DFT results

Calculations on Sc2MgB6 (P6/mmm) with r2SCAN yield an elastic stiffness C11 of 496 GPa, an elastic stiffness C12 of 52.8 GPa, an elastic stiffness C13 of 40.8 GPa, an elastic stiffness C33 of 387 GPa and an elastic stiffness C44 of 148 GPa. With r2SCAN, we obtain for Y2AgIn (P4/mmm) a worst-axis ρ_0λ of 17.5 ×10⁻¹⁶ Ω m².